Calculated properties

At the HISS level, a regular Si-Si bond with added O near the interface of SiO2 on Si(001) (model 3) (1.6 Å into the Si from interface 1) (remark: one site in one model; not checked against measurements) shows a passivation reaction energy (negative if exothermic) exchanging atoms with O2 molecules (Fermi level at mid-gap of Si) of -4.56 eV and a passivation reaction energy (negative if exothermic) from H2O, releasing H2 (Fermi level at mid-gap of Si) of -1.80 eV.
At the HISS level, a regular Si-Si bond with added O near the interface of Si4O5N2 on Si(001) (1.0 Å into the Si from interface 1) (remark: one site in one model; not checked against measurements) shows a passivation reaction energy (negative if exothermic) exchanging atoms with O2 molecules (Fermi level at mid-gap of Si) of -4.93 eV and a passivation reaction energy (negative if exothermic) from H2O, releasing H2 (Fermi level at mid-gap of Si) of -2.17 eV.
At the HSE06 level, an N vacancy with added O near the interface of pseudomorphic Al0.25Ga0.75N on GaN(0001) (depth 1.6 Å in the GaN, Ga-polar (0001) face against Al0.25Ga0.75N, interface 1) (remark: one site in one model; not checked against measurements) shows a passivation reaction energy (negative if exothermic) exchanging atoms with O2 molecules (Fermi level at mid-gap of GaN) of -5.14 eV and a passivation reaction energy (negative if exothermic) from H2O, releasing H2 (Fermi level at mid-gap of GaN) of -2.53 eV.
According to HSE06, a Ga dangling bond (backed by three N) with added O near the interface of SiO2 on the polar faces of GaN (depth 0.6 Å in the GaN, Ga-polar (0001) face against SiO2, interface 1) (remark: one site in one model; the site was built around H, so may be tight; a lower structure may be missing; the passivant also bonds to other atoms; not checked against measurements) has a passivation reaction energy (negative if exothermic) exchanging atoms with O2 molecules (Fermi level at mid-gap of GaN) of -0.67 eV and a passivation reaction energy (negative if exothermic) from H2O, releasing H2 (Fermi level at mid-gap of GaN) of 1.94 eV.